Simulation summary

[DFT (PBEsol)] HfO2 (P42/nmc), +1% biaxial strain in the (110) plane: strain normal to the (110) plane = -0.404 %
[DFT (PBEsol)] In2Al5As7 (indium aluminum arsenide) (I-4m2, #119), under biaxial strain of -3% in the (110) plane: strain normal to the (110) plane = 3.009 %
[DFT (PBE)] Ba2SnTiO6 (P4/mmm), +1% biaxial strain in the (110) plane: strain normal to the (110) plane = -0.564 %
[DFT (r2SCAN)] chromium niobate (I-4m2, #119), under biaxial strain of -0.5% in the (110) plane: strain normal to the (110) plane = 0.525 %
[DFT (LDA)] Pb5S3Te2 (I4/mmm), +0.75% biaxial strain in the (110) plane: strain normal to the (110) plane = -0.119 %
[DFT (PBEsol)] Co2Ni3Cu3 intermetallic (P4mm, #99), under biaxial strain of -1% in the (110) plane: strain normal to the (110) plane = 1.314 %
[DFT (PBEsol)] CoCu2 intermetallic (I4/mmm, #139), under biaxial strain of -1% in the (110) plane: strain normal to the (110) plane = 1.437 %
[DFT (LDA)] Mg2CdHg2Te5 (magnesium cadmium mercury telluride) (I-4m2, #119), under biaxial strain of +3% in the (110) plane: strain normal to the (110) plane = -4.248 %
[DFT (PBE)] LaIn2Sn (P4/mmm), +1% biaxial strain in the (110) plane: strain normal to the (110) plane = -0.715 %
[DFT (PBE)] Ce2SnSiO8 (I-4m2, #119), under biaxial strain of +1% in the (110) plane: strain normal to the (110) plane = -1.362 %
[DFT (PBEsol)] TiVO4 (titanium vanadium oxide) (I-4m2, #119), under biaxial strain of +1% in the (110) plane: strain normal to the (110) plane = -1.043 %
[DFT (PBEsol)] CaLaSn6 intermetallic (P4/mmm, #123), under biaxial strain of -2% in the (110) plane: strain normal to the (110) plane = 1.485 %